Within HISS, a vacancy of C next to a vacancy of C in C [Fd-3m] (net spin 0 μB at charge +2 and 1 μB at charge +1) (remark: such barriers missed their lab check, and real ones can be far lower) is found to have a classical hole capture barrier at charge +1 from the configuration coordinate diagram of 0.01 eV and a Marcus barrier for valence-band hole capture by the +1 charge state of 0.01 eV.
The band of the C-H stretch of CH bonded to two C and three Mo (the lower in wavenumber of 2 such; one mode per cell) at the reacting site after the step Pt(MeCp)Me3 → Pt(MeCp)Me2* + Me* on bare Mo(110) surface (1.1 nm² cell) was studied in DFT (PBEsol) (remark: such values missed their lab check in r2SCAN+rVV10; other bonds also changed, which the equation doesn't show; the product may have lower forms), where its harmonic vibrational frequency equals 2809 1/cm.
Within PBE0-D3(BJ)//ωB97X-D3(BJ), electron-impact ion-pair formation from gas-phase VCl3(NiPr2) giving rearranged VCl2(NiPr2)⁺ and Cl⁻ (remark: not checked against measurements; a ground state's spin is unsure) is found to have a thermochemical onset at 0 K of 7.38 eV.
O on the P site paired with S on the P site in indium monophosphide (charge +1, spin 1/2, about Cs symmetry, nucleus: In with 4 P at 2.55 to 2.58 Å, 4.39 Å from the atom with the most spin, mean of 2 alike) was studied in hybrid DFT (HSE06) (remark: this charge is never the stable one), where its ∫(ρ↑ − ρ↓) dV over the atom's Voronoi cell equals 0.012 electrons, its s-orbital spin population in the atom's PAW sphere equals 0.004 electrons, its integrated p spin density inside the atomic PAW sphere equals 0.006 electrons and its d contribution to the site's PAW-sphere spin magnetisation equals 0.002 electrons.
Within r²SCAN+rVV10, the reaction H2(g) + CH3* → H* + CH4(g) (exchange with a surface group; the molecule's H atom bonds to the surface group's C atom, and the rest of the molecule stays on the surface) at a surface Ga atom on otherwise clean 2×2-reconstructed GaAs(111)A (a neighbouring As bears H, 1.66 nm² cell) is found to have a net Bader charge of the reacting C atom at the saddle point of -0.42 e.
nitrogen substituting for oxygen near the interface of amorphous Al2O3 on amorphous In3GaZn2O8 (0.1 Å into the amorphous In3GaZn2O8 from interface 1) was studied in hybrid DFT (HSE06) (remark: one site in one model; includes a wider rearrangement of the stack; an unsure charge correction; its depth differs with its charge; this method missed its lab check), where its thermodynamic charge-state transition energy (+5/+4) measured from the valence band top of amorphous In3GaZn2O8 equals 1.16 eV.
Within r²SCAN ΔSCF on r²SCAN+rVV10 geometries, a surface Si atom (bonded to 3 N, and to N of the adsorbate; 0.2 Å below the adsorbate-free surface's top heavy atom; one of 2 alike) beside reacted Ta(NMe2)5 (split into C8H23N4Ta (on N and Si), H (on N) and C2H6N (on Si)) on pristine β-Si3N4(0001) (coverage 0.67 per nm²) (remark: its lab check passed, but had no case like this; the surface is metastable, as it has a lower form; other products may be lower) is found to have a Si 2p3/2 binding energy (referenced to the vacuum level of the adsorbate-free surface, calibrated to one measured line) of 107.11 eV, a Si 2p3/2 binding energy shift relative to the substrate peak of 0.30 eV, an initial-state component of the Si 2p3/2 binding energy shift with respect to the substrate line of 0.42 eV and a final-state contribution to the Si 2p3/2 core-level shift relative to the substrate peak of -0.12 eV.
a silicon dangling bond with three oxygen back bonds near the interface between SiO2 and Si(001) (model 3) (3.6 Å into the amorphous SiO2 from interface 2, total charge 0, reaction: Si-H + NH3 → Si-NH2 + H2) was studied in r²SCAN+rVV10 (remark: one path at one site in one model; the products have a lower arrangement; not checked against measurements), where its reverse barrier equals 1.68 eV.
Within DFT (PBEsol), tin diffusion along the coincidence-site-lattice interface between copper (111) and nitrogen-terminated TiN(111) (matched at 4:3 surface cells, rotated by 30°, TiN strained by -2.4% and -2.4%) (remark: the same calculation in r2SCAN missed its lab check; an idealized interface) is found to have an energy barrier for migration along [-101] of the pair formed by Sn on a Cu site and a Cu vacancy of 1.19 eV and an energy barrier for migration along [1-21] of the pair formed by Sn on a Cu site and a Cu vacancy of 1.19 eV.
Within hybrid DFT (HSE06), Lu on the Hf site paired with S on the O site in baddeleyite-type hafnium(IV) oxide (charge 0, spin 1/2, on the O site with 3 Hf at a mean 2.08 Å, about C1 symmetry, nucleus: O with 3 Hf at 2.06 to 2.23 Å and 1 S at 2.35 Å, 2.35 Å from the atom with the most spin) (remark: this charge is never the stable one) is found to have a ¹⁷O isotropic hyperfine coupling constant of -55.1 MHz, an anisotropic part b of the ¹⁷O hyperfine interaction (A∥ = a_iso + 2b) of -46.5 MHz, a ¹⁷O CQ of -3.11 MHz, an asymmetry parameter of the electric-field-gradient (EFG) tensor of 0.30, a ∫(ρ↑ − ρ↓) dV over the atom's Voronoi cell of 0.276 electrons and a s-orbital spin population in the atom's PAW sphere of 0.008 electrons.
An O atom (of a hydroxyl; neighbours Ga at 1.89 Å (which has 4 O), Zn at 2.15 Å (4 O), Zn at 2.15 Å (5 O); H at 0.977 Å; 0.98 Å from the defect) at interstitial H (charge +1; as a hydroxyl; nearest metals Ga at 2.3 Å, Zn at 2.6 Å, Zn at 2.6 Å, Ga at 3.1 Å and Zn at 3.1 Å) in amorphous Ga-Zn-O with Ga:Zn = 2:1 (1 eV broadening, energy scale calibrated to ZnO's measured peak) was studied in r²SCAN with a full core hole (remark: such values missed their lab check; a learned potential made the glass), where its O K-edge onset energy (σ = 0.25 Mb) equals 534.25 eV, its centre of gravity of the oxygen K-edge X-ray absorption spectrum over 528–548 eV equals 539.28 eV, its O K-edge XANES peak energy (peak 1 of 2) equals 536.4 eV and its energy of the 2nd of 2 maxima in the oxygen K-edge X-ray absorption spectrum equals 543.9 eV.
CH2CHCCH* dissociation to CHCHCCH* + H* at the (100) surface of iridium was studied in rev-vdW-DF2 (remark: not checked against measurements), where its reaction energy for separately adsorbed reactants and products equals -0.31 eV.
gaseous TaCl5(PMe3) (name: pentachloro(trimethylphosphine)tantalum) was studied in binary-encounter-Bethe (BEB) theory on G0W0 levels//ωB97X-D3(BJ) (remark: not checked against measurements), where its electron-impact total ionization cross section (TICS) at 10 eV equals 0.00933 Å², its electron-impact total ionization cross section (TICS) at 12 eV equals 1.00 Å², its electron-impact total ionization cross section (TICS) at 15 eV equals 5.36 Å², its electron-impact total ionization cross section (TICS) at 20 eV equals 14.1 Å², its electron-impact total ionization cross section (TICS) at 30 eV equals 25.6 Å² and its electron-impact total ionization cross section (TICS) at 50 eV equals 34.1 Å².
the first transition state in the aqueous cleavage of the Sn-O bond of Sn(OH)3-OSi(OH)3 (a cluster model of a silicate of Sn) by H3PO4 (3 further explicit waters, etchant at 1 mol/L, a path on which the metal first binds the new group; at this point: Sn-O forms and H transfer) was studied in B3LYP-D4/C-PCM, where its Sn–O distance to the leaving group equals 1.986 Å, its absolute value of the imaginary frequency equals 46 1/cm, its internuclear distance of the nascent Sn–O bond equals 2.954 Å and its angle between the incoming and leaving groups at the reaction center equals 78 °.
Within HSE06 on r²SCAN geometries, an O atom (bonded to 1 In, 1 Ga and 2 Zn; to 1 Ga and 2 Zn without the defect; 3.29 Å from the defect) at interstitial H (charge +1; as a hydroxyl; nearest metals Ga at 2.2 Å, Zn at 2.3 Å, Zn at 2.3 Å, Zn at 2.7 Å and Zn at 2.8 Å) in amorphous indium gallium zinc oxide with an atomic ratio of In:Ga:Zn = 1:3:6 (remark: such values missed their lab check; a learned potential made the glass; includes a lasting rearrangement of the glass) is found to have a NQCC C_Q for ¹⁷O of -2.26 MHz.
The etch step (*O)2SiF2 + HF(g) + NH3(g) → (*O)SiF3 + *OH + NH3(g) (HF breaking the Si-O back bond, with NH3 as the proton's relay; once the site has reacted with 1 HF) on α-cristobalite SiO2(101) with 4.9 × 10¹⁴ NH2 cm⁻² (1.63 nm² cell) was studied in HSE06-D3(BJ)//r²SCAN+rVV10 (remark: not checked against measurements; the surface is metastable, as it has a lower form), where its total adsorption energy of the two co-adsorbed reactants (negative for exothermic adsorption) equals -1.19 eV and its ΔEr for the most favorable site identified (isolated reactants → isolated products) equals -0.40 eV.